{"compound": "oxygen vacancy near the a-HfO2/a-SiO2 interface", "system": "0.8 Å from interface 1 on the amorphous SiO2 side", "method": "DFT (r2SCAN)", "remark": "one site in one model; one charge is only metastable; the same calculation in HSE06 missed its lab check", "transition level above valence band of amorphous HfO2 (0/-1) [eV]": 5.97}